First-principles data

CaPS2Br (C2/m) by rev-vdW-DF2 => volume 24.6 Å³ per atom